{"formula": "Ni₂ZrSn", "sg": "Fm3̄m", "xc": "PBEsol", "lattice parameter a [Å]": 6.228, "experimental value": "a = 6.27 Å (MnCu2Al type (Heusler), X-ray powder diffraction)"}